DFT results

According to mBEEF, a neutral As-on-P antisite in Y8As4P3S in R-3m (32-atom cell) has a density of states within about 0.4 eV of the Fermi energy of 0.161 states/eV per atom.

At the DFT-r2SCAN level, Mg4Pd3 in R-3 (remark: doubtful) shows a density of states within about 0.4 eV of the Fermi energy of 0.369 states/eV per atom.